Calculated properties

Compound & Symmetry & Case & Functional & Remark & Result \\
\hline
Zn2TeSe & #156 & Te_Zn defect, site 1b at 1/3 2/3 0.47, in the growth that favours it most & r2SCAN+rVV10 with HSE06 band edges & - & E_form at the VBM (q = +2) 1.63 eV; E_form at the VBM (q = +1) 1.79 eV; E_form at the VBM (q = 0) 2.37 eV; E_form at the VBM (q = -1) 3.37 eV; E_form at the VBM (q = -2) 4.51 eV \\
AgCuAl2Se4 & #121 & Co_Cu defect, in the growth that favours it most & r2SCAN with HSE06 band edges & further charges may be stable & E_form at the VBM (q = +1) -0.50 eV; E_form at the VBM (q = 0) 0.46 eV \\
antifluorite potassium hexachloroplatinate & #225 & K_i defect, in equilibrium with the phases into which the crystal would decompose & r2SCAN+rVV10 with HSE06 band edges & further charges may be stable & E_form at the VBM (q = +1) -0.17 eV; E_form at the VBM (q = 0) 2.03 eV \\
Ba2CaTeO6 & Fm-3m & Ca on Te's site, in the growth that favours it most & r2SCAN with HSE06 band edges & further charges may be stable & E_form at the VBM (q = -1) 7.30 eV; E_form at the VBM (q = -2) 9.37 eV; E_form at the VBM (q = -3) 11.62 eV; E_form at the VBM (q = -4) 14.29 eV \\
rhombohedral lanthanum gallate & - & V_La defect, in the growth that favours it most & r2SCAN with HSE06 band edges & further charges may be stable & E_form at the VBM (q = +3) 3.97 eV; E_form at the VBM (q = +1) 4.47 eV; E_form at the VBM (q = 0) 5.64 eV; E_form at the VBM (q = -1) 6.88 eV; E_form at the VBM (q = -2) 7.23 eV; E_form at the VBM (q = -3) 8.58 eV \\
Zn4SeS3 & #160 & V_S defect, site 3a at 0 0 0.56, in the growth that favours it most & r2SCAN with HSE06 band edges & further charges may be stable & E_form at the VBM (q = +2) -0.28 eV; E_form at the VBM (q = +1) 1.36 eV; E_form at the VBM (q = 0) 2.14 eV; E_form at the VBM (q = -1) 4.52 eV; E_form at the VBM (q = -2) 6.81 eV \\
TiAs2O7 & C2/c & interstitial As, in the growth that favours it most & r2SCAN with HSE06 band edges & further charges may be stable & E_form at the VBM (q = +5) -8.30 eV; E_form at the VBM (q = +4) -6.00 eV; E_form at the VBM (q = +3) -5.47 eV; E_form at the VBM (q = +2) -2.11 eV; E_form at the VBM (q = +1) 0.26 eV \\
antiperovskite Ca3BiN & - & Ca_i defect, in the growth that favours it most & r2SCAN with HSE06 band edges & further charges may be stable & E_form at the VBM (q = +2) 2.65 eV; E_form at the VBM (q = +1) 3.67 eV; E_form at the VBM (q = 0) 4.71 eV \\